r2SCAN+rVV10 gives one Pt adatom on Si(111):H (one H on each surface Si) (remark: the saddle lies beneath the surface) an elevation above the unadsorbed surface's outermost atom at the activated state of the easiest hop of -3.98 Å.